FeCo2S4 [C2/m, No. 12] was studied in LDA, where its density of states within about 0.2 eV of the Fermi level equals 0.673 states/eV per atom, its spin polarisation near the Fermi level equals -10.02 % and its largest spin moment on one atom equals 0.633 μB.

Sn2ZnO3 [P21/m, No. 11] was studied in vdW-DF3-opt1, where its mean electron effective mass equals 1.24 electron masses.

Within MACE-MPA-0 (machine-learned potential), RhNiP [P4/nmm, No. 129] is found to have a volume of 12.1 Å³ per atom.

Ga4SnSe8 [R3m, No. 160] was studied in PET-MAD-S 1.6 (machine-learned potential), where its elastic constant C11 equals 79.20 GPa, its elastic constant C12 equals 48.45 GPa, its elastic constant C13 equals 26.90 GPa, its elastic constant C33 equals 102.1 GPa and its elastic constant C44 equals 2.01 GPa.

PtRhNiAl3 [P4mm, No. 99] (-1.2% uniaxial strain parallel to [110]) was studied in BLYP, where its density of states within about 0.2 eV of the Fermi level equals 0.338 states/eV per atom.

MgHg7S5Se3 [P3m1] was studied in PBEsol, where its volume equals 26.4 Å³ per atom.

Within r²SCAN, CuIn3As2Se2 [P-4m2] is found to have a bulk modulus of 58 GPa.

When unstrained MnB (Pnma) is measured, the band gap is 0 eV (a metal, no gap). MnB [Cmcm] (+1.6% biaxial strain in the (010) plane) was studied in vdW-DF2, where its computed band gap equals 0.00 eV.

Within PET-MAD-S 1.6 (machine-learned potential), vacancy-ordered double perovskite K2SnI6 [Fm-3m, No. 225] is found to have a formation energy of -1.13 eV per atom.

ordered Mg0.5Cd0.5Se [I-42d, No. 122] was studied in PBEsol, where its computed band gap equals 1.49 eV.

Within GAM, Sr5PbSe6 [P-31m, No. 162] is found to have a hole mass (harmonic mean over directions) of 0.675 m_e, a shear modulus (Hill average) of 22.64 GPa, a Young's modulus (Hill average) of 56.42 GPa, an elastic constant C11 of 64.31 GPa and an elastic constant C12 of 24.53 GPa.

LuNiGa2 [Cmcm, No. 63] was studied in AM05 (remark: doubtful: the average over energy may be far from the value at the Fermi level itself, and can even change the other way), where its density of states within about 0.2 eV of the Fermi level equals 0.374 states/eV per atom.

MgCuSTe [P4/mmm] (at 4.5 GPa) was studied in PET-OMat-S (machine-learned potential), where its volume equals 19.0 Å³ per atom.

CsTlZn2Sb2 [P-3m1, No. 164] was studied in MACE-MPA-0 (machine-learned potential), where its volume equals 34.0 Å³ per atom.

As measured, VSi2 (hexagonal, P6222) has a density of 4.7 g/cm³. VSi2 [I4/mmm, No. 139] was studied in r²SCAN, where its density equals 4.722 g/cm³, its mean distance to the nearest neighbour equals 2.547 Å, its lattice constant a equals 3.119 Å, its lattice constant c equals 7.745 Å and its mean distance from the Si site to its 10 nearest neighbours equals 2.562 Å.

Within r²SCAN, Cr4MoN3 [P63/mmc] is found to have a formation energy of -0.45 eV per atom.